Crystal; Space group; Functional; Magnetization M [μB per atom]
NiPtS2; P4_2/m, tetragonal; DFT-r2SCAN; 0.00